We ran SevenNet-0 (machine-learned potential) on Sr2ZrNbO6 (space group C2/m) and found that its shear modulus (Hill average) is 56.60 GPa, its Young's modulus (Hill average) is 150.8 GPa, its Poisson's ratio (Hill average) is 0.332, its longitudinal speed of sound in a polycrystal is 6.452 km/s, its transverse speed of sound in a polycrystal is 3.233 km/s and its elastic Debye temperature is 448.3 K.